DFT results

optB88-vdW//r2SCAN+rVV10 run on SiOCH model surface of methylated a-SiO2 (2.8 Si-CH3/nm², 1.4 OH/nm²), reaction O-[C5H15N2Si]* + Ru(EtCp)2 → O-Ru(EtCp)* + [C5H15N2Si]EtCp (Ru(EtCp)2 = bis(ethylcyclopentadienyl)ruthenium) at a full inhibitor layer of tris(dimethylamino)(methyl)silane (bound by SiMe(NMe2)3 + H* → SiC5H15N2* + C2H7N; 0.7 per nm²), A = 1.45 nm² per cell (remark: not checked against measurements; from a constrained structure, not a true saddle; one patch of a glass that a learned potential made; the slab may have a lower form) finished: transition-state level, with the zero of energy at the separated reactants = 3.26 eV, ETS − EIS, with the adsorbed state as initial state (IS) = 4.18 eV
optB88-vdW//r2SCAN+rVV10 run on bare Ru(0001) slab, reaction HfCl4 → HfCl3* + Cl* at a full inhibitor layer of diethyl sulfide (bound by Et2S → C2H5S* + C2H5*; 2.5 per nm²), less one molecule per cell,, A = 1.57 nm² per cell (remark: not checked against measurements; an unconfirmed saddle) finished: transition-state level, with the zero of energy at the separated reactants = -2.23 eV, ETS − EIS, with the adsorbed state as initial state (IS) = 0.30 eV, increase in TS energy caused by the inhibitor, relative to the uninhibited surface, each at its best site = 0.02 eV
optB88-vdW//r2SCAN+rVV10 run on amorphous HfO2 with 6.7 OH per 100 Å² of surface, reaction O-H* + HfCp2Me2 → O-Hf(C5H5)2Me* + CH4 (HfCp2Me2 = bis(cyclopentadienyl)dimethylhafnium) at a full inhibitor layer of aniline (bound by aniline + OH* → C6H6N* + H2O; 4.2 per nm²), A = 1.19 nm² per cell (remark: not checked against measurements; from a constrained structure, not a true saddle; one patch of a glass that a learned potential made) finished: transition-state level, with the zero of energy at the separated reactants = 5.15 eV, ETS − EIS, with the adsorbed state as initial state (IS) = 6.00 eV, increase in TS energy caused by the inhibitor, relative to the uninhibited surface, each at its best site = 5.61 eV
r2SCAN+rVV10 run on bare W(110) slab, reaction HfCl4 → HfCl3* + Cl* at a full inhibitor layer of 2,2,6,6-tetramethyl-3,5-heptanedione (enol) (bound by Hthd → C11H19O2* + ½ H2; 1.3 per nm²), less one molecule per cell,, A = 1.48 nm² per cell (remark: not checked against measurements) finished: transition-state level, with the zero of energy at the separated reactants = -3.04 eV, ETS − EIS, with the adsorbed state as initial state (IS) = 0.24 eV, increase in TS energy caused by the inhibitor, relative to the uninhibited surface, each at its best site = -0.02 eV, energy of the adsorbed products relative to the separated reactants = -3.19 eV
r2SCAN+rVV10 run on a-Si3N4 surface bearing 4.3 NH2 groups and 4.3 NH groups per nm², reaction [C6H5S]* + MoCl5 → Cl* + [C6H5S]MoCl4 at a full inhibitor layer of benzenethiol (bound by PhSH + NH2* → C6H5S* + NH3; 3.4 per nm²), A = 1.16 nm² per cell (remark: not checked against measurements; from a constrained structure, not a true saddle; its edge-sharing tetrahedra may be unusually reactive; one patch of a glass that a learned potential made; the slab has a lower form) finished: transition-state level, with the zero of energy at the separated reactants = 0.79 eV, ETS − EIS, with the adsorbed state as initial state (IS) = 1.38 eV
r2SCAN+rVV10 run on vitreous Al2O3, reaction Al-O + CH3OH → Al-OCH3 + H-O of one molecule with one Al-O bond, for one 2.08 Å Al–O bond chosen for its low-energy transition state, attacked Al coordinated by 5 O, leaving O by 3 Al, Al–O–Al angles 88° and 125° to that bond (remark: barely checked against measurements; a learned potential made the glass; other bonds change too; probably about 0.2 eV too low, to judge by coupled cluster on molecules; the search is unsure in glasses with a metal; the attacked bond doesn't fully break; a higher saddle may lie on the way) finished: TS energy (relative to the isolated molecule and bare glass) = 1.09 eV
RPBE//r2SCAN+rVV10 run on bare Cu(111) slab, reaction HexSH → C6H13S* + H* (by S-H scission; HexSH = hexanethiol), A = 0.88 nm² per cell (remark: r2SCAN+rVV10 missed its lab check on barriers) finished: transition-state level, with the zero of energy at the separated reactants = 0.90 eV